{"formula": "rearranged form of bare C54-TiSi2(001), after adsorbing 5.1 S per nm²", "case": "simulation cell with a 1.57 nm² cross-section parallel to the surface", "xc": "rev-vdW-DF2//r²SCAN+rVV10", "remark": "a rebuilt layer, which a real surface needn't reach", "work function [eV]": 4.74, "Δφ vs. the unmodified surface [eV]": 0.15}
{"formula": "H2O2-mediated Al-N cleavage of cluster AlCl2(H2O)-NHAl(OH)2(H2O) (modelling AlN) in aqueous solution, O-O bond kept", "case": "explicit solvation by 3 further H2O, 1 mol dm⁻³ etchant, mechanism in which the metal first coordinates the new ligand", "xc": "PBE0-D3(BJ)/SMD//B3LYP-D4", "remark": "this method missed its lab check; the change with temperature is unreliable; the metal has fewer neighbors than in many solids, so may react far more easily than its film; the metal may hold too few waters; ωB97M-V's barriers on metals are below measured ones; forms with a further bridge, which can be much lower, were left out", "log₁₀(k_TST/s⁻¹) per bond (80 °C, [etchant] = 1 M)": 0.7}
{"formula": "bixbyite Y2O3", "case": "aluminum substituting for yttrium paired with nitrogen substituting for oxygen, charge +3, C1 symmetry, local vibrational mode: the highest of 6", "xc": "r2SCAN", "remark": "its lab check passed, but had no case like this", "harmonic frequency [cm^-1]": 900, "localised-mode wavenumber in the harmonic approximation for ¹⁵N rather than ¹⁴N on the defect's N site [cm^-1]": 881}
{"formula": "interstitial H in amorphous In-Al oxide (In:Al = 2:1)", "case": "charge -1, with H bonded to In at 1.82 Å, In at 2.01 Å, and 2.37 Å from the nearest O", "xc": "r2SCAN", "remark": "a learned potential made the glass; this method's wavenumbers just missed their lab check", "largest harmonic wavenumber of the hydrogen vibrations [cm^-1]": 1455, "Bader charge of H [e]": -0.41}
{"formula": "fluorinated bixbyite In2O3(111) with 3.4 F/nm²", "case": "ligand transfer F* + SiCl3(CH3) → Cl* + SiFCl2(CH3), which hands Cl to a top In atom (originally bonded to 3 O and 3 F), simulation cell with a 1.78 nm² cross-section parallel to the surface", "xc": "RPBE//r²SCAN+rVV10", "remark": "r2SCAN+rVV10 missed its lab check on barriers", "transition-state energy vs. reactants at infinite separation [eV]": 1.71, "Ea,rev (from the adsorbed products) [eV]": 1.96}
{"formula": "amorphous indium gallium zinc oxide with an atomic ratio of In:Ga:Zn = 2:1:1", "case": "In atom (neighbours O at 2.16, 2.18, 2.22, 2.24 and 2.37 Å; H at 1.77 Å; nearest metal Ga at 2.89 Å; 1.77 Å from the defect) at interstitial H (charge -1; as H on metal; nearest metals In at 1.8 Å, In at 2.7 Å, Zn at 2.8 Å, Zn at 2.9 Å and Zn at 3.5 Å)", "xc": "HSE06 on r²SCAN geometries", "remark": "such values missed their lab check, which had only other elements; a learned potential made the glass; usually not the lowest form at this charge", "nuclear quadrupole interaction constant C_Q(¹¹⁵In) [MHz]": -222, "electric field gradient asymmetry parameter": 0.47}
{"formula": "the reaction CH3NCH* → CH3N* + CH* on Si/Ti-terminated Ti5Si3(0001)", "xc": "optB88-vdW//rev-vdW-DF2", "remark": "not checked against measurements; the program warned about an electronic state", "reaction energy relative to isolated adsorbed species, without coadsorbate interactions [eV]": -1.12}
{"formula": "C atom in an interstitial position near the boundary between nitrided SiO2 and 4H-SiC polar faces", "case": "5.5 Å into the amorphous SiO2 from interface 1, the Si face, (0001), of 4H-SiC against nitrided SiO2, bonded to 1 O + 1 Si at charge +2, bonded to 1 O + 2 Si at charge -1", "xc": "HISS", "remark": "one site in one model; a metastable level in HSE06; includes a wider rearrangement of the stack; the same calculation in HSE06 missed its lab check", "thermodynamic transition level ε(+2/+1) relative to the 4H-SiC valence band maximum [eV]": 1.01, "thermodynamic transition level ε(+1/0) relative to the 4H-SiC valence band maximum [eV]": 0.57}
{"formula": "wurtzite AlN", "sg": "P63mc", "case": "Sb on N's site, charge -1, spin 1/2, about Cs symmetry, nucleus: Al with 4 N at 1.86 to 1.90 Å, 4.92 Å from the atom with the most spin, mean of 2 alike", "xc": "DD-PBE0 on HSE06 geometries", "remark": "the isotropic part lacks core polarization", "isotropic hyperfine parameter a for ²⁷Al [MHz]": 41.3, "axial part b of the aluminum-27 hyperfine interaction (A∥ = A_iso + 2b) [MHz]": 1.56}
{"formula": "Ga vacancy near the GaN(0001)/Al2SiO5 interface", "case": "0.8 Å into the GaN from interface 1 (Ga-face (0001) GaN against Al2SiO5), site bonded to 3 N + 1 O", "xc": "TASK", "remark": "one site in one model; the same calculation in HSE06 missed its lab check", "effective U for charge state -2 [eV]": 0.75}
{"formula": "chlorinated α-Al2O3 (0001), terminal Cl at 5.1 nm⁻², bridging OH at 5.1 nm⁻²", "case": "C atom (in C4H10AlO; bonded to 3 H and Al) of the adsorbed product of the step O-H* + AlMe2(OiPr) → O-AlMe(OiPr)* + CH4, surface coverage 0.73 nm⁻²", "xc": "PBEsol ΔSCF on r²SCAN+rVV10 geometries", "remark": "not checked against measurements; the product may have lower forms", "C 1s binding energy shift relative to C bonded to 3 H and Al in gas-phase AlMe2(OiPr) [eV]": -0.08}
{"formula": "CH2OH on Ir(111) with 1.9 hfac nm⁻² preadsorbed", "case": "1.61 nm² cell, hfac: hexafluoroacetylacetonate", "xc": "RPBE//rev-vdW-DF2", "remark": "the same calculation in rev-vdW-DF2 missed its lab check on clean surfaces; the clean surface's cell may differ in width", "change in adsorption energy relative to the clean surface (positive = weaker binding) [eV]": 0.38}
{"formula": "reaction TaH2Cp2* → TaHCp2* + H* on N-terminated ε-TaN(10-11)", "xc": "rev-vdW-DF2", "remark": "this method missed its lab check; an adsorbate's ring lies on the surface, and has nearly left its metal", "Ea from the adsorbed reactant [eV]": 0.25}
{"formula": "Mo(CH2CHCHCH2)2* → Mo(CH2CHCHCH2)* + CH2CHCHCH2* on Mo(110)", "xc": "rev-vdW-DF2", "remark": "this method missed its lab check; the barrier may be too low, as DFT didn't follow the whole path; the barrier may be far too high, as the path may not begin at the reactant's lowest pose", "Ea from the adsorbed reactant [eV]": 0.76}
{"formula": "Re adatom on free-standing 1H-MoSe2 monolayer with a MoSe_3 vacancy cut from the upper face, one Mo removed with three of its Se neighbours", "case": "landing site when arriving from above", "xc": "r²SCAN+rVV10", "remark": "this method missed its lab check", "signed height from the midplane of the layer, positive above [Å]": -0.13}
{"formula": "bare (0001)-oriented β-Si3N4 surface", "case": "surface N atom (bonded to 2 Si, and to As of the adsorbate; 0.3 Å below the adsorbate-free surface's top heavy atom) beside reacted AsH3 (split into AsH (on N and Si), H (on Si) and H (on N)), surface coverage 0.67 nm⁻²", "xc": "PBEsol ΔSCF on r²SCAN+rVV10 geometries", "remark": "its lab check passed, but had no case like this; the surface is metastable, as it has a lower form; other products may be lower", "binding energy Eb of the nitrogen 1s level with respect to the vacuum level of the surface without adsorbates (calibrated to one measured line) [eV]": 402.56, "N 1s CLS relative to the substrate component [eV]": -0.25}